Computed values

tetragonal Y2Tl5In [I4/mmm, tetragonal], neutral vacancy on the In sublattice, 32-atom supercell, elemental reference states by PET-OMAD-S (machine-learned potential) -> defect formation energy 0.9 eV